{"compound": "NaCrP2Se6", "space_group": "No. 5", "method": "r2SCAN+rVV10", "layer thickness d (between outermost atomic centres) [Å]": 3.41, "repeat distance per layer in the bulk [Å]": 6.77, "closest atomic contact between neighboring layers [Å]": 3.85}
{"compound": "CoTaTe3", "space_group": "No. 11", "method": "r2SCAN+rVV10", "layer thickness d (between outermost atomic centres) [Å]": 4.38, "layer strain upon isolation from the bulk [%]": -0.4, "repeat distance per layer in the bulk [Å]": 6.92, "closest atomic contact between neighboring layers [Å]": 3.84}
{"compound": "FeAs2O", "space_group": "No. 26", "method": "r2SCAN+rVV10", "layer thickness d (between outermost atomic centres) [Å]": 5.08, "repeat distance per layer in the bulk [Å]": 7.40, "closest atomic contact between neighboring layers [Å]": 3.39}
{"compound": "Ni5AsSe2", "space_group": "No. 139", "method": "r2SCAN+rVV10", "layer thickness d (between outermost atomic centres) [Å]": 6.29, "layer strain upon isolation from the bulk [%]": 0.0, "repeat distance per layer in the bulk [Å]": 8.79, "closest atomic contact between neighboring layers [Å]": 3.58}